formula; space group; system; theory; remark; segregation energy to the dislocation for charge state +1, sign chosen so that positive means attraction [eV]
SiC; P6_3mc; Li_i at the Si core of the vacancy-type Frank partial, 4H, 1/4[0001] Burgers vector, ⟨11-20⟩ line, (0001) fault, lowest core configuration found, one defect per 12.3 Å of dislocation line; r²SCAN; "this method missed its lab check in Si; the clean core has a lower form, which was corrected for"; 1.43